Simulation summary

We ran LAK on Rh (Fm-3m) and found that its Fermi-level density of states is 1.330 states/eV per atom and its average vF is 6.022 10⁵ m/s. We ran rVV10 on ZrTe2 (P6_3/mmc) and found that its Fermi-level density of states is 0.305 states/eV per atom, its G_VRH is 11.72 GPa, its Young's modulus E in the Hill approximation is 31.27 GPa, its ΔE vs. 1T structure is 114.0 meV atom⁻¹ and its Poisson's ratio (Hill) is 0.334. We ran r²SCAN+SOC on TlInNP (R3m) (under an applied pressure of 6 GPa) and found that its Fermi-level density of states is 0.152 states/eV per atom. We ran DFT-r2SCAN on Sn2CGe (R3m) and found that its Fermi-level density of states is 0.142 states/eV per atom.